reaction Zr(N(CH3)2)4(g) + 3 [Al(CH3)2Cl]2(g) → ZrAl3(s) + 3 Al(CH3)Cl2(g) + 4 CH3NCH2(g) + 2 H2(g) + 9 CH3(g)
functional: rev-vdW-DF2
remark: this method missed its lab check, putting depositions too far uphill
electronic reaction energy: 25.09 eV
reaction free energy with each gas at 1 bar (200 °C): 13.84 eV
reaction free energy with each gas at 1 bar (300 °C): 11.84 eV
reaction free energy with each gas at 1 bar (400 °C): 9.86 eV

amorphous In-Ga-Zn oxide (In:Ga:Zn = 3:1:1), Zn atom (bonded to 4 O at 1.94 to 2.02 Å), defect-free, quenched sample 5
functional: HSE06 on r2SCAN geometries
remark: such values missed their lab check; a learned potential made the glass
quadrupole coupling C_Q of ⁶⁷Zn: 24.3 MHz

rhombohedral ZnInGaO4 (space group R3m), substitutional B on the O site, ordered model, O site with 3×Ga + 1×Zn coordination, q = +3 e, B moves off the site into a vacancy-plus-interstitial-like geometry, carrier scattering neglected, 1×10²⁰ defects per cm³, average over directions
functional: r2SCAN + T-matrix and Boltzmann transport
remark: this method missed its lab check on dopants that give free carriers; the defect's scattering is probably a little low; the real, disordered material conducts heat much less well; probably a little high, from the phonon mesh; its structure depends on the supercell's size
reduction of the lattice thermal conductivity at 300 K: 42 %
added thermal resistivity at 300 K: 30 m K/kW

cubic TaC (space group Fm-3m), freestanding 1.11 nm thick membrane with (110) surface orientation, made, number of atomic layers N = 7
functional: r²SCAN
remark: not checked against measurements
excess energy over the bulk crystal (0 K): 0.427 eV/atom
excess energy per nominal surface area (0 K): 3.39 J/m²

diamond cubic Si (space group Fd-3m), S on Si's site next to Se on Si's site, charge +1, spin 1/2, about C3v symmetry, nucleus: Si with 4 Si at 2.35 to 2.37 Å, 5.9 Å from the atom with the most spin, mean of 6 alike
functional: PBEsol on HSE06 geometries
remark: probably depends on the cell's size; sensitive to the k-mesh; the isotropic part lacks core polarization
isotropic ²⁹Si hyperfine coupling a: -10.8 MHz
axial ²⁹Si hyperfine coupling b (A∥ = a + 2b): -0.30 MHz

Mg-Mo co-doped wurtzite AlN with 6.25% Mg and 2.08% Mo on the cation sites, zero stress, one Al44Mg3MoN48 SQS supercell, best unconstrained minimum-energy path found for switching 48 f.u.
functional: r2SCAN+rVV10
volume per cation site (at the transition state): 21.52 Å³
c/a ratio (at the transition state): 1.605
theoretical band gap (at the transition state): 1.52 eV

a vacancy of O at the 180° domain wall on (010) in polar orthorhombic (Pca21) HfO2, with the tetragonal pattern kept and the polar layers in register, at +1% biaxial strain across the polar axis, charge +2, defect at (0.25, 0.75, 0.25) of the non-polar parent's cell, 3-fold O site, one defect per 53 Å² of wall, wall moving with oxygen staying in its cation tetrahedron
functional: LDA on r2SCAN+rVV10 geometries
remark: not checked against measurements; may be far too low, as this method favours a form midway through the step
barrier for the same area of wall without the defect: 0.255 eV

wurtzite GaN, substitutional Ca on the Ga site next to substitutional Mn on the Ga site, spin state with total moment 2 μB for defect charge +1 and 3 μB for defect charge 0
functional: r²SCAN
remark: such values missed their lab check
relaxation energy (charge +1, from the geometry of charge 0): 0.58 eV
Huang Rhys factor (charge +1, from the geometry of charge 0): 11
effective phonon energy (charge +1, along the +1/0 configuration coordinate): 47 meV
relaxation energy (charge 0, from the geometry of charge +1): 0.65 eV
Huang Rhys factor (charge 0, from the geometry of charge +1): 12
effective phonon energy (charge 0, along the +1/0 configuration coordinate): 48 meV

HF2⁻-induced Ge–O bond breaking in the oxidized-SiGe model compound Ge(OH)3-OSiH3 in water, no explicit water beyond the model, etchant concentration 1 mol·L⁻¹, associative mechanism
functional: r2SCAN-D4/SMD//B3LYP-D4
remark: this method missed its lab check; the change with temperature is unreliable; with so few waters the barrier may be far off
log10 of the Eyring rate per bond in s⁻¹ (80 °C, 1 mol/L of etchant): 8.8

amorphous In-Ga oxide (In:Ga = 1:5), O atom (bonded to 2 In and 1 Ga; to 2 In and 2 Ga without the defect; 2.38 Å from the defect) at an O vacancy holding one H (charge +1; as H on metal; the missing O was bonded to 3 Ga; nearest metals Ga at 2.0 Å, Ga at 2.1 Å, Ga at 2.2 Å, In at 3.5 Å and In at 3.7 Å)
functional: LAK on r2SCAN geometries
remark: such values missed their lab check; a learned potential made the glass
quadrupole coupling C_Q of ¹⁷O: -5.27 MHz

interstitial C defect in the near-interface region of a SiO2/4H-SiC(11-20) stack, 4.6 Å into the amorphous SiO2 from interface 2, bonded to 1 O + 1 Si at charge +2, bonded to 1 O + 2 Si at charge -2, Fermi level at the VBM of 4H-SiC, against graphite
functional: HSE06
remark: one site in one model; not converged with the cell's size; not checked against measurements
formation energy (charge -1): 7.27 eV
formation energy (charge -2): 10.92 eV

zinc-blende GaP (space group F-43m), N on P's site next to Si on Ga's site, charge 0, C3v symmetry
functional: RPBE at r2SCAN's lattice
bond length N-Si (at the defect, 64-site cell, one k-point): 1.841 Å

amorphous Si3N4 with 4.3 F and 4.3 NH per nm², etch step (*N)SiF3 + Cl(g) → *N• + SiClF3(g) (Cl• breaking the last Si-N back bond, from the Si side; once the site has reacted with 2 HF), site with one Si atom initially bonded to three F (1.57, 1.58, 1.58 Å) and one N (1.67 Å), 1.16 nm² surface cell
functional: r2SCAN+rVV10
remark: its edge-sharing tetrahedra may be unusually reactive; one patch of a glass that a learned potential made; one site of one small amorphous model; the surface is metastable, as it has a lower form; without the halogen atom's spin-orbit coupling
zero-point correction to the reaction energy (from the separated reactants to the separated products): -0.03 eV

cubic Ta (space group Im-3m), Ti randomly substituted for Ta, N_defects/N_sites = 6.0/100
functional: r2SCAN on PBEsol geometries
rough share of the projected density of states at the Fermi level (on Ta): 93 %
rough share of the projected density of states at the Fermi level (on Ti): 7 %

antipolar orthorhombic (Pbca) Hf0.5Zr0.5O2 with Ho on 12.5% of the cation sites and compensating vacancies on 3.12% of the O sites, stress-free, one quasi-random Hf14Zr14Ho4O62 cell
functional: LDA
remark: not checked against measurements; 4f levels left out
theoretical band gap (counting any defect levels): 3.72 eV

wurtzite AlN(0001) slab between two WSi2(110) contacts held at equal potential, 8 cation planes thick, tetragonal WSi2 strained to fit the film, abrupt single-domain model, polarized from bottom to top, with one N vacancy in the outermost layer at the bottom interface, one per 75 Å², neutral cell, planes counted from the interface that the polarization points away from
functional: r2SCAN+rVV10
remark: not checked against measurements; an electrode reconstructed
out-of-plane polar cation-anion offset in cation plane 7: 0.60 Å
out-of-plane polar cation-anion offset in cation plane 8: 0.63 Å

Sb at the Σ13 (510)[001] symmetric tilt grain boundary in bcc Mo, solute on the Mo site 1.3 Å away from the interface plane, boundary area of 0.76 nm² per solute atom
functional: r²SCAN
remark: this method missed its lab check
segregation energy from a substitutional site in bulk Mo (negative if bound): -0.74 eV

rutile SnO2 (space group P42/mnm), substitutional Ta on the Sn site next to substitutional Zn on the Sn site, charge +1, spin 1, about C1 symmetry, nucleus: Zn with 4 O at 1.94 to 2.22 Å, part of the defect, 2.31 Å from the atom with the most spin
functional: PBEsol on HSE06 geometries
remark: not a gapped ground state in this method
quadrupole coupling eQVzz/h of ⁶⁷Zn: 17.2 MHz
net spin on the atom (in its Voronoi cell): 0.016 electrons

Cl substituting for N in a stack of a-HfO2 and a-SiO2 between TiN(001) electrodes, with 1.7 extra O per nm², in the electrode's outer plane at interface 1 (with the amorphous HfO2), at a site bonded to 5 Ti, 8.6×10¹³ per cm²
functional: PBEsol
remark: one site in one model; not checked against measurements
formation energy at the electrode's Fermi level (against Cl2 molecules and N2 molecules): 1.63 eV

substitutional Mg on the Ni site of the Σ9(221)[1-10] symmetric tilt grain boundary in CsCl-type NiAl, 4.06 at/nm² of solute
functional: PBEsol + Landauer transport
remark: the same calculation in r2SCAN missed its lab check on pure metals' clean boundaries; a lower structure may exist; may not be converged
specific resistance added to the clean boundary's: -0.030 fΩ m²
specific resistance: 1.03 fΩ m²
mean electron reflection probability: 52.4 %
Landauer conductance per area: 0.5068 ×10¹⁵ S/m²

amorphous In-Ga-Zn-O (In:Ga:Zn = 5:1:6), O atom (bonded to 2 In and 2 Zn; 2.97 Å from the defect) at interstitial H (charge -1; as H on metal; nearest metals Zn at 1.6 Å, Zn at 1.9 Å, In at 2.0 Å, Zn at 2.2 Å and In at 3.4 Å)
functional: HSE06 on r2SCAN geometries
remark: such values missed their lab check; a learned potential made the glass; usually not the lowest form at this charge
quadrupole coupling C_Q of ¹⁷O: 4.54 MHz

amorphous In-Ga-Zn-O (In:Ga:Zn = 1:1:2), Ga atom (bonded to 4 O; 3.47 Å from the defect) at an O vacancy (charge 0; the missing O was bonded to 2 In and 1 Ga; nearest metals Ga at 1.5 Å, In at 1.7 Å, In at 2.2 Å, Ga at 3.3 Å and Ga at 3.5 Å)
functional: HSE06 on r2SCAN geometries
remark: such values missed their lab check; a learned potential made the glass
quadrupole coupling C_Q of ⁷¹Ga: -10.7 MHz

subsurface interstitial O under the Ni/Si-terminated NiSi(010) surface, axes b < a < c, the most weakly bound atom of an adsorbed layer of 5.2 O atoms/nm² (3 per cell), with the others left on the surface, most stable site up to 2.15 Å deep
functional: RPBE on rescaled rev-vdW-DF2 geometries
remark: the same calculation in rev-vdW-DF2 missed its lab check on pure metals; a whole plane shifted sideways, so it may depend on the slab's size; metastable, as a structure with a displaced host atom lies lower
energy relative to O on the surface: 2.01 eV

gas-phase dissociative ionization e⁻ + LaEt3 → LaEt2⁺ + C2H5 + 2 e⁻
functional: ωB97M-V//ωB97X-D3(BJ)
remark: not checked against measurements
thermochemical threshold energy at 0 K: 7.35 eV

clean InN(0001)-(2×2) surface with In adatoms, neutral Sb atom on N's site, surface cell area 1.30 nm²
functional: r2SCAN+rVV10
remark: includes a rearrangement of the surface; its electronic state is in doubt
Bader charge of the Sb atom (in the second atomic layer): -0.55 e

Pca21-phase Hf0.5Zr0.5O2 doped with 6.25% Al and 3.12% Ti (cation-site basis) and containing 1.56% compensating O vacancies (O-site basis), fully relaxed Zr15Hf14Al2TiO63 supercell, one special quasi-random structure
functional: PBEsol
remark: not checked against measurements
lattice constant a: 5.233 Å
lattice constant b: 5.002 Å
lattice constant c: 5.042 Å

tetragonal PbTiO3 (space group P4mm), substitutional Mn on the Pb site
functional: DD-RSH-CAM
remark: this method missed its lab check
highest stable charge: 1 e
lowest stable charge: -1 e

interstitial Si near the interface of HfO2/SiO2 on Si(001), 2.5 Å into the amorphous HfO2 from interface 2, the first interface of SiO2 with HfO2, bonded to 1 Hf + 3 O at charge +2, bonded to 1 Hf + 3 O at charge 0
functional: HISS
remark: one site in one model; includes a wider rearrangement of the stack; not converged with the cell's size; the same calculation in HSE06 missed its lab check
effective correlation energy U (charge +1): -0.57 eV

interstitial Ta in amorphous Si2N2O, Fermi energy at midgap
functional: DD-PBE0 on r2SCAN geometries
remark: not checked against measurements; a learned potential made the glass; the guest binds to a flaw of the glass in some cells
most stable charge state: 1 e

cubic SiC (3C, F-43m) with 6.25% of the carbon atoms replaced by selenium (3.0×10²¹ cm⁻³), periodic neutral impurities, r2SCAN lattice of the undoped host, spin-orbit coupling neglected
functional: r²SCAN
remark: not checked against measurements
shift on doping of the lowest level into which the conduction band edge splits: -1.231 eV
spectral weight of the lowest level into which the conduction band edge splits: 32 %
shift on doping of the second-lowest level into which the conduction band edge splits: 0.107 eV
spectral weight of the second-lowest level into which the conduction band edge splits: 66 %

antipolar Pbca Hf0.5Zr0.5O2 (210) slab in vacuum (8 cation layers), indices defined for lattice constants 10.0, 5.2, 5.1 Å, hafnium and zirconium occupying alternate planes, double-sided adsorption with 3 H2O per side in a 73 Å² cell
functional: r2SCAN+rVV10
remark: not checked against measurements; sensitive to the arrangement of H
change from the bulk in the spacing between cation layers 7 and 8 (counted from the face with the higher vacuum level): -2.9 %

a-Ga-Zn-O (cation ratio Ga:Zn = 1:2), O atom (bonded to 1 Ga and 2 Zn; 3.38 Å from the defect) at an O vacancy (charge 0; the missing O was bonded to 3 Ga; nearest metals Ga at 1.4 Å, Ga at 1.7 Å, Ga at 2.4 Å, Zn at 3.4 Å and Zn at 3.7 Å)
functional: LAK on r2SCAN geometries
remark: such values missed their lab check; a learned potential made the glass; includes a lasting rearrangement of the glass
quadrupole coupling C_Q of ¹⁷O: 4.58 MHz